Calculated properties

formula; system; method; remark; monolayer thickness (from the uncoated surface's top atom to the molecules', not counting H) [Å]
clean AlN(10-10); ordered monolayer of the alcohol C10H5F17O (R-OH → RO* + H*, R = 1H,1H,2H,2H-perfluorodecyl, H* on a surface anion), 3.24 molecules per nm², 1 per cell; rev-vdW-DF2; this kind of calculation missed its lab check; 12.9